Simulation summary

Al(CH<sub>3</sub>)Cl<sub>2</sub>/Rh(100) by detailed balance with unit sticking on r2SCAN+rVV10//rev-vdW-DF2 (remark: the same calculation in rev-vdW-DF2 missed its lab check on binding energies; some starts fell apart, so it may be short-lived) → log10 of the desorption rate constant in s⁻¹ (200 °C) -11.3, log10 of the desorption rate constant in s⁻¹ (300 °C) -6.4, log10 of the desorption rate constant in s⁻¹ (400 °C) -2.9
c-[CH(CH<sub>2</sub>CH<sub>3</sub>)CH<sub>2</sub>CH<sub>2</sub>CH<sub>2</sub>CH<sub>2</sub>] adsorbed on Ni<sub>2</sub>Al<sub>3</sub>(10-11) with Al termination by detailed balance with unit sticking on optB88-vdW//rev-vdW-DF2 (remark: the same calculation in rev-vdW-DF2 missed its lab check on binding energies) → log10 of the desorption rate constant in s⁻¹ (200 °C) 9.5, log10 of the desorption rate constant in s⁻¹ (300 °C) 10.7, log10 of the desorption rate constant in s⁻¹ (400 °C) 11.5
AlCl3 on η2-CuAl(001) with mixed Al/Cu termination (cell axes ordered b < c < a) by detailed balance with unit sticking on RPBE//rev-vdW-DF2 (remark: the same calculation in rev-vdW-DF2 missed its lab check on binding energies) → log10 of the desorption rate constant in s⁻¹ (200 °C) 2.2, log10 of the desorption rate constant in s⁻¹ (300 °C) 4.6, log10 of the desorption rate constant in s⁻¹ (400 °C) 6.3
adsorbed Al(C<sub>2</sub>H<sub>5</sub>)<sub>2</sub>Cl on Al/Co-terminated CoAl(110) by detailed balance with unit sticking on r2SCAN+rVV10//rev-vdW-DF2 (remark: the same calculation in rev-vdW-DF2 missed its lab check on binding energies; the slab's lower magnetic state isn't used) → log10 of the desorption rate constant in s⁻¹ (300 °C) 0.5
adsorbed CH<sub>2</sub>CHCCH on Si–Ti-terminated C54-TiSi<sub>2</sub>(131) (lattice constants ordered a < b < c) by detailed balance with unit sticking on optB88-vdW//rev-vdW-DF2 (remark: the same calculation in rev-vdW-DF2 missed its lab check on binding energies) → log10 of the desorption rate constant in s⁻¹ (200 °C) -17.1, log10 of the desorption rate constant in s⁻¹ (300 °C) -10.8, log10 of the desorption rate constant in s⁻¹ (400 °C) -6.4
AlH<sub>2</sub>(N,N′-dimethylacetamidinato) adsorbate on Al/Ni-terminated NiAl(110), Me-amd: N,N'-dimethylacetamidinate by detailed balance with unit sticking on rev-vdW-DF2 (remark: this method missed its lab check on binding energies) → log10 of the desorption rate constant in s⁻¹ (300 °C) -1.2, log10 of the desorption rate constant in s⁻¹ (400 °C) 1.5
adsorbed CHCNH<sub>2</sub> on Co/Si-terminated CoSi<sub>2</sub>(110) by detailed balance with unit sticking on rev-vdW-DF2 (remark: this method missed its lab check on binding energies) → log10 of the desorption rate constant in s⁻¹ (200 °C) -11.7, log10 of the desorption rate constant in s⁻¹ (300 °C) -6.5, log10 of the desorption rate constant in s⁻¹ (400 °C) -2.8
Si<sub>2</sub>H<sub>6</sub> adsorbate on the Si termination of HfSi(210) (axis convention b < c < a) by detailed balance with unit sticking on r2SCAN+rVV10//rev-vdW-DF2 (remark: the same calculation in rev-vdW-DF2 missed its lab check on binding energies; an adsorbate has partly split) → log10 of the desorption rate constant in s⁻¹ (200 °C) -4.8, log10 of the desorption rate constant in s⁻¹ (300 °C) -0.9, log10 of the desorption rate constant in s⁻¹ (400 °C) 1.8
Al(CH3)Cl2 adsorbed on Co(0001) by detailed balance with unit sticking on r2SCAN+rVV10//rev-vdW-DF2 (remark: the same calculation in rev-vdW-DF2 missed its lab check on binding energies; a bond is so stretched that an adsorbate may be little more than its pieces; some starts fell apart, so it may be short-lived) → log10 of the desorption rate constant in s⁻¹ (200 °C) -4.3, log10 of the desorption rate constant in s⁻¹ (300 °C) -0.7, log10 of the desorption rate constant in s⁻¹ (400 °C) 1.8
Al(C<sub>2</sub>H<sub>5</sub>)<sub>2</sub>(C5H7O2) at the Al/Ru-terminated RuAl (110) surface, acac: acetylacetonate by detailed balance with unit sticking on rev-vdW-DF2 (remark: this method missed its lab check on binding energies) → log10 of the desorption rate constant in s⁻¹ (200 °C) -5.9, log10 of the desorption rate constant in s⁻¹ (300 °C) -1.2, log10 of the desorption rate constant in s⁻¹ (400 °C) 2.0
CH<sub>3</sub>CH<sub>2</sub>CH<sub>3</sub>/Ir(100) by detailed balance with unit sticking on rev-vdW-DF2 (remark: this method missed its lab check on binding energies) → log10 of the desorption rate constant in s⁻¹ (200 °C) 10.6, log10 of the desorption rate constant in s⁻¹ (300 °C) 11.4, log10 of the desorption rate constant in s⁻¹ (400 °C) 11.9